Simulation summary

Q: What does LAK on r²SCAN geometries give for an O atom (bonded to 1 In, 1 Ga and 2 Zn; to 2 In, 1 Ga and 1 Zn without the defect; 3.15 Å from the defect) at interstitial H (charge -1; as a hydroxyl; nearest metals Zn at 2.4 Å, Zn at 2.5 Å, Ga at 2.9 Å, Ga at 3.2 Å and In at 3.3 Å) in amorphous In-Ga-Zn oxide (In:Ga:Zn = 3:1:2) (remark: such values missed their lab check; a learned potential made the glass; it may ionize in a larger cell; metals trap two of the electrons, and in HSE06 such forms are almost never as stable as charge +1; includes a lasting rearrangement of the glass)?
A: The quadrupole coupling C_Q of ¹⁷O is -3.08 MHz.